Calculated properties

When Rb₂ZnGeTe₄ (space group I-42m) is calculated with hybrid DFT (HSE06), the computed band gap is 1.4 eV.
When Fe6Ga2B (space group P-62m) is calculated with DFT (r2SCAN), the energy of the cheapest swap of two unlike atoms is 1.36 eV.
When PrTi₆As₇O₂₄(001) (space group P1) is calculated with DFT (r2SCAN) (remark: may be polar), the surface energy is 0.9 J/m2.
We ran r2SCAN+U on spinel ZnIn₂O₄ (space group Fd-3m) and found that its density is 6.71 g/cm³ and its energy above competing phases is 33 meV/atom.
We ran DFT (r2SCAN) on Mg₂SnSe₄ (space group Pnma) and found that its electronic permittivity by r2SCAN is 6.15.
We ran r2SCAN+rVV10 on Cs₂Th₃Te₆(001) (space group C2/m) and found that its surface energy is 0.3 J/m2.
We ran DFT (r2SCAN) on Sc₃Hf₂N₄ (space group C2/m) and found that its volume is 13 Å³/atom.
When CaNi₄Ga₂(310) (space group P4₂/mnm) is calculated with RPBE, the adsorption energy of N by RPBE is -0.50 eV.
When La₁₇Sn₆ReO₃₆(001) (space group P1) is calculated with DFT (r2SCAN), the surface energy is 0.6 J/m2.
When ZnC₆O₃NH₁₄Cl (space group P-1) is calculated with r2SCAN+rVV10, the shear modulus is 8 GPa and the Young's modulus is 19 GPa.
We ran r2SCAN+rVV10 on HfTeS (space group P3m1) and found that its volume is 27 Å³/atom.
When BaLaTe₄ (space group C2/m) is calculated with DFT (r2SCAN), the shear modulus is 17 GPa and the Young's modulus is 44 GPa.